When N solute atom at the [001] symmetric tilt Σ5 (210) grain boundary in face-centred cubic Ir (area per solute atom of 0.83 nm²) is calculated with r2SCAN (remark: not checked against measurements; the fracture surfaces are metastable), the segregation energy of the interstitial solute to the free surface, referenced to an interstitial site in bulk Ir, most favourable site on either fracture surface (negative favours segregation) is -3.41 eV.